Simulation summary

When the point defect Mg_Sc (site 2 of 2) in Y3Sc2In3N8 (yttrium scandium indium nitride) (Cm) (1 in 4) is calculated with HSE, the theoretical widest gap near the Fermi level is 2.312 eV and the theoretical gap between filled and empty levels is 0.000 eV.
We ran LDA on the point defect Si_P in Ag2NaPS4 (I-42m) (1 in 4) and found that its theoretical widest gap near the Fermi level is 1.344 eV and its theoretical gap between filled and empty levels is 0.000 eV.
We ran r²SCAN+D3(BJ)-ATM on LaInO3 (P63/mmc) and found that its theoretical widest gap near the Fermi level is 2.747 eV and its theoretical gap between filled and empty levels is 2.747 eV.
We ran M06-HF on the neutral point defect Se_Te (site 1 of 3) in Cd3SeTe2 (P2) (24-atom cell) and found that its theoretical widest gap near the Fermi level is 6.080 eV and its theoretical gap between filled and empty levels is 6.080 eV.
When Mn substituting for Au in Rb2AuBi (Cmcm) (1 in 8) is calculated with HSE, the theoretical widest gap near the Fermi level is 0.588 eV, the theoretical gap between filled and empty levels is 0.138 eV, the net spin moment of the cell is 4 μB and the largest spin moment on one atom is 4.305 μB.
We ran HSE on Cs2TiP2 (cesium titanium phosphide) (Ibam) and found that its theoretical widest gap near the Fermi level is 1.025 eV and its theoretical gap between filled and empty levels is 1.025 eV.
When Mg2Zn5S7 (R3m) is calculated with M06-2X, the theoretical widest gap near the Fermi level is 6.155 eV and the theoretical gap between filled and empty levels is 6.155 eV.
We ran HSE on the point defect Ti_La in CLaO (C2/m) (1 in 8) and found that its theoretical widest gap near the Fermi level is 3.110 eV, its theoretical gap between filled and empty levels is 0.613 eV, its net spin moment of the cell is 1 μB and its largest spin moment on one atom is 0.052 μB.
When the point defect P_Te (site 5 of 5) in Se3Te5Zn8 (P3m1) (1 in 15) is calculated with HSE (remark: doubtful), the theoretical widest gap near the Fermi level is 1.526 eV.
We ran HSE on the point defect Cd_In (site 2 of 2) in In3AlSb4 (indium aluminum antimonide) (I-42m) (1 in 12) and found that its theoretical widest gap near the Fermi level is 0.728 eV and its theoretical gap between filled and empty levels is 0.000 eV.
We ran r²SCANh on the point defect Ge_O (site 3 of 3) in SrTa4O11 (strontium tantalum oxide) (P6_322) (1 in 22) and found that its theoretical widest gap near the Fermi level is 2.671 eV and its theoretical gap between filled and empty levels is 1.377 eV.
When the point defect Ga_Si (site 1 of 2) in delta′-O3SiSr (1 in 8) is calculated with DSH (remark: doubtful), the theoretical widest gap near the Fermi level is 5.125 eV.